Simulation summary

SnPbSi2Ge4 in Fmm2 by PBE (remark: doubtful: it includes the strain energy of another functional's geometry) -> energy of mixing from SnSiGe2 and PbSiGe2 in the Pmm2 structure 1.558 meV/atom